First-principles data

Compound, Symmetry, Case, Functional, Remark, Result
Ag, Fm-3m, "free-standing 1.23 nm thick (100) film, 6 atomic layers thick, [011] transport at 300 K, states projected onto atom-centered spheres", r²SCAN, -, "ballistic conductance projected onto layer 1 from the top, normalized to the total 15.6 %; ballistic conductance projected onto layer 2 from the top, normalized to the total 16.5 %; ballistic conductance projected onto layer 3 from the top, normalized to the total 17.9 %"
WC, P-6m2, "free-standing 1.09 nm diameter [2-1-10] nanowire, 26 atoms/cell, cell formula W13C13, 300 K, I ∥ wire axis, site-projected within atomic spheres", r²SCAN, "magnetic here, unlike the bulk, perhaps spuriously; functionals differ widely on its moments; its moments gain little, and may vanish with more k-points; another spin state competes", relative contribution of under-coordinated atoms to the ballistic conductance 74.0 %
Ru, P63/mmc, "free-standing 0.7 nm thick (10-10) film, 6 atomic planes, top and bottom Ru-terminated, each 0.78 Å from the next plane inward as cut, 300 K, [1-210] transport direction, from projections on atom-centered spheres", r²SCAN, "magnetic here, unlike the bulk, perhaps spuriously; functionals differ widely on its moments", "ballistic conductance projected onto layer 1 from the top, normalized to the total 19.8 %; ballistic conductance projected onto layer 2 from the top, normalized to the total 15.8 %; ballistic conductance projected onto layer 3 from the top, normalized to the total 14.4 %"
TiSi2, Cmcm, "free-standing 0.9 nm thick (010) film, 6-atomic-layer slab, Si-terminated on both sides, unrelaxed spacing of 1.99 Å to the subsurface Ti layer, T = 300 K, transport along [100], projected onto atomic spheres", r²SCAN, -, relative contribution of atomic layer 1 from the top (silicon) to the ballistic conductance 16.7 %; relative contribution of atomic layer 2 from the top (titanium) to the ballistic conductance 31.0 %; relative contribution of atomic layer 3 from the top (silicon) to the ballistic conductance 2.3 %
Ir, Fm-3m, "free-standing 1.11 nm thick (111) film, 5 atomic layers, with 7.8 Cl atoms/nm² adsorbed in an ordered layer on the top face, 300 K, current along [10-1], by projection on atomic spheres", r²SCAN, the adsorbed atoms are so close that they probably repel and overlap, "ballistic conductance fraction on the Cl adatoms 2.5 %; ballistic conductance projected onto layer 1 from the top, normalized to the total 18.6 %; ballistic conductance projected onto layer 2 from the top, normalized to the total 18.1 %; ballistic conductance projected onto layer 3 from the top, normalized to the total 16.4 %; ballistic conductance projected onto layer 4 from the top, normalized to the total 20.8 %; ballistic conductance projected onto layer 5 from the top, normalized to the total 23.6 %"
Cu, Fm-3m, "free-standing 3.1 nm thick (111) film, 15 layers of atoms, upper face decorated with ordered hydrogen adatoms (9 nm⁻²), J ∥ [10-1], T = 300 K, decomposed by projected weight in spheres around the atoms", r²SCAN, -, "ballistic conductance fraction on the H adatoms 0.4 %; ballistic conductance projected onto layer 1 from the top, normalized to the total 6.3 %; ballistic conductance projected onto layer 2 from the top, normalized to the total 6.4 %; ballistic conductance projected onto layer 3 from the top, normalized to the total 6.5 %; ballistic conductance projected onto layer 4 from the top, normalized to the total 6.7 %; ballistic conductance projected onto layer 5 from the top, normalized to the total 6.7 %"
Au, Fm-3m, "free-standing 0.44 nm thick (110) film, 3 atomic layers, 300 K, current along [1-10], by projection on atomic spheres", r²SCAN, -, "ballistic conductance projected onto layer 1 from the top, normalized to the total 32.7 %; ballistic conductance projected onto layer 2 from the top, normalized to the total 34.5 %"
CoSi, P213, "free-standing 0.66 nm thick (100) film, 12 atomic layers, Co/Si termination on both surfaces, each cut 0.87 Å above the next Co/Si layer, ordered N adlayer on the top surface at 5.2 atoms/nm², T = 300 K, transport along the higher-conductance in-plane <100> direction, projected onto atomic spheres", r²SCAN, "magnetic here, unlike the bulk, perhaps spuriously; functionals differ widely on its moments", ballistic conductance fraction on the N adatoms 3.2 %; relative contribution of atomic layer 1 from the top (cobalt) to the ballistic conductance 11.1 %; relative contribution of atomic layer 2 from the top (silicon) to the ballistic conductance 2.3 %; relative contribution of atomic layer 3 from the top (silicon) to the ballistic conductance 1.3 %; relative contribution of atomic layer 4 from the top (cobalt) to the ballistic conductance 15.0 %; relative contribution of atomic layer 5 from the top (cobalt) to the ballistic conductance 9.4 %
TaN, P-6m2, "free-standing 1.07 nm diameter [0001] nanowire, 24 atoms/cell, cell formula Ta12N12, 300 K, I ∥ wire axis, site-projected within atomic spheres", r²SCAN, "magnetic here, unlike the bulk, perhaps spuriously; functionals differ widely on its moments", relative contribution of under-coordinated atoms to the ballistic conductance 73.0 %
MoP, P-6m2, "free-standing 0.8 nm thick (0001) film, 5 atomic layers, Mo-terminated on both sides, ordered H adlayer of 5.5 atoms/nm² on the top surface, T = 300 K, transport along [11-20], projected onto atomic spheres", r²SCAN, "magnetic here, unlike the bulk, perhaps spuriously; functionals differ widely on its moments", ballistic conductance fraction on the H adatoms 0.2 %; relative contribution of atomic layer 1 from the top (molybdenum) to the ballistic conductance 35.8 %; relative contribution of atomic layer 2 from the top (phosphorus) to the ballistic conductance 1.1 %; relative contribution of atomic layer 3 from the top (molybdenum) to the ballistic conductance 30.1 %; relative contribution of atomic layer 4 from the top (phosphorus) to the ballistic conductance 1.2 %; relative contribution of atomic layer 5 from the top (molybdenum) to the ballistic conductance 31.6 %
Rh, Fm-3m, "free-standing 1.14 nm thick (100) film, 6 atomic layers, with 6.9 F atoms/nm² adsorbed in an ordered layer on the top face, 300 K, current along [011], by projection on atomic spheres", r²SCAN, -, "ballistic conductance projected onto layer 6 from the top, normalized to the total 18.0 %"
Al, Fm-3m, "free-standing 0.71 nm thick (110) film, 5 atomic layers thick, [1-10] transport at 300 K, states projected onto atom-centered spheres", r²SCAN, -, "ballistic conductance projected onto layer 1 from the top, normalized to the total 21.5 %; ballistic conductance projected onto layer 2 from the top, normalized to the total 19.4 %; ballistic conductance projected onto layer 3 from the top, normalized to the total 18.3 %"
Ta, Im-3m, "free-standing 1.16 nm thick (100) film, 7 atomic layers thick, [001] transport at 300 K, states projected onto atom-centered spheres", r²SCAN, -, "ballistic conductance projected onto layer 1 from the top, normalized to the total 13.6 %; ballistic conductance projected onto layer 2 from the top, normalized to the total 12.1 %; ballistic conductance projected onto layer 3 from the top, normalized to the total 14.1 %; ballistic conductance projected onto layer 4 from the top, normalized to the total 20.3 %"
NiAl, Pm-3m, "free-standing 0.72 nm thick (100) film, 5 atomic layers, Al-terminated on both sides, ordered H adlayer of 6.1 atoms/nm² on the top surface, T = 300 K, transport along [010], projected onto atomic spheres", r²SCAN, -, ballistic conductance fraction on the H adatoms 0.1 %; relative contribution of atomic layer 1 from the top (aluminum) to the ballistic conductance 4.7 %; relative contribution of atomic layer 2 from the top (nickel) to the ballistic conductance 41.5 %; relative contribution of atomic layer 3 from the top (aluminum) to the ballistic conductance 3.8 %; relative contribution of atomic layer 4 from the top (nickel) to the ballistic conductance 43.6 %; relative contribution of atomic layer 5 from the top (aluminum) to the ballistic conductance 6.3 %
W, Im-3m, "free-standing 2.24 nm thick (110) film, 10 atomic layers, 300 K, current along [1-1-1], by projection on atomic spheres", r²SCAN, -, "ballistic conductance projected onto layer 1 from the top, normalized to the total 17.5 %; ballistic conductance projected onto layer 2 from the top, normalized to the total 8.2 %; ballistic conductance projected onto layer 3 from the top, normalized to the total 8.7 %; ballistic conductance projected onto layer 4 from the top, normalized to the total 8.0 %; ballistic conductance projected onto layer 5 from the top, normalized to the total 7.6 %"
Mo, Im-3m, "free-standing 0.67 nm thick (110) film, 3 layers of atoms, upper face decorated with ordered hydrogen adatoms (7.1 nm⁻²), J ∥ [1-1-1], T = 300 K, decomposed by projected weight in spheres around the atoms", r²SCAN, -, "ballistic conductance fraction on the H adatoms 0.3 %; ballistic conductance projected onto layer 1 from the top, normalized to the total 38.7 %; ballistic conductance projected onto layer 2 from the top, normalized to the total 20.2 %; ballistic conductance projected onto layer 3 from the top, normalized to the total 40.8 %"